DFT results

r2SCAN with spin-orbit coupling in second variation gives Rb2FeBr5 in P4/mmm an orbital magnetic moment of the most magnetic atom (r2SCAN) of 0.058 μB.
r2SCAN with spin-orbit coupling in second variation predicts that CrIBr$_{2}$ in No. 12 has an orbital magnetic moment of the most magnetic atom (r2SCAN) of 0.030 μB.
r2SCAN with spin-orbit coupling in second variation predicts that LaCrTeO$_{6}$ in No. 149 has an orbital magnetic moment of the most magnetic atom (r2SCAN) of -0.027 μB.
r2SCAN with spin-orbit coupling in second variation gives FeBr$_{3}$ in No. 148 an orbital magnetic moment of the most magnetic atom (r2SCAN) of 0.058 μB.
r2SCAN with spin-orbit coupling in second variation predicts that ScCo$_{2}$ in No. 194 has an orbital magnetic moment of the most magnetic atom (r2SCAN) of 0.085 μB.
r2SCAN with spin-orbit coupling in second variation predicts that Rb$_{3}$CrI$_{5}$Cl in No. 38 has an orbital magnetic moment of the most magnetic atom (r2SCAN) of 0.070 μB.
r2SCAN with spin-orbit coupling in second variation gives CaMn$_{4}$O$_{5}$ in No. 166 an orbital magnetic moment of the most magnetic atom (r2SCAN) of 0.000 μB.